Q: What does r2SCAN give for tetragonal LiPd4Zn8 (space group No. 139)?
A: The first-step mass gain due to Mg uptake is 9.3 %.

Q: What does r2SCAN+rVV10 give for cubic ZrO2(111) covered by cubic MgPd(110)?
A: The shortest distance across the interface is 2.03 angstrom and the interface dipole is 0.351 eV.